- Y2SiO5(11-1) with a Sn(110) overlayer, lattice match 2: r2SCAN+rVV10 (remark: this method failed a lab check: work of separation) work of separation 0.773 J m⁻²